Simulation summary

Crystal, Symmetry, Theory, Remark, Energy of mixing from ZrWTe8 and ZrMoTe8 in the P422 structure [meV/atom]
tetragonal Zr2MoWTe16, I422, DFT (PBE), doubtful: it includes the strain energy of another functional's geometry, -0.350